First-principles data

With GGA-PBE, we obtain for Ge2Sn5C (Pm) a Sn-site bond distance averaged over the first neighbor shell of 2.708 Å.
With r²SCAN, we obtain for CSn9 (I-4) (remark: doubtful: the result may have an error that comes from the set-up or the analysis) a Sn-site bond distance averaged over the first neighbor shell of 2.738 Å.
Calculations on GeSn2C3 (C2/m) with GGA-PBEsol yield a Sn-site bond distance averaged over the first neighbor shell of 2.393 Å.
With r²SCAN, we obtain for SnTiO3 (Amm2) (remark: doubtful) a Sn-site bond distance averaged over the first neighbor shell of 2.181 Å.
With GGA-PBE, we obtain for ordered SnS0.5Te0.5 (Pm) a Sn-site bond distance averaged over the first neighbor shell of 2.715 Å.
Calculations on Mg2SnSiO6 (Cm) with GGA-PBE yield a Sn-site bond distance averaged over the first neighbor shell of 1.945 Å.
Calculations on Sn2SiC (Cm) with r²SCAN (remark: doubtful: the result may have an error that comes from the set-up or the analysis) yield a Sn-site bond distance averaged over the first neighbor shell of 2.455 Å.
Calculations on Sn3N2P2 (P2_1/m) with GGA-PBEsol yield a Sn-site bond distance averaged over the first neighbor shell of 2.137 Å.
Calculations on HfSnO4 (Cm) with r²SCAN yield a Sn-site bond distance averaged over the first neighbor shell of 2.060 Å.
With GGA-PBE, we obtain for SnGeO3 (Cm) a Sn-site bond distance averaged over the first neighbor shell of 2.481 Å.
With GGA-PBE, we obtain for Ti3Sn3S2O2 (C2) a Sn-site bond distance averaged over the first neighbor shell of 2.905 Å.
Calculations on Ge3Sn8C3 (Cm) with GGA-PBE yield a Sn-site bond distance averaged over the first neighbor shell of 2.651 Å.
Calculations on ordered Sn0.75Ge0.25O2 (I-42m) with GGA-PBE (remark: doubtful: the result may have an error that comes from the set-up or the analysis) yield a Sn-site bond distance averaged over the first neighbor shell of 2.127 Å.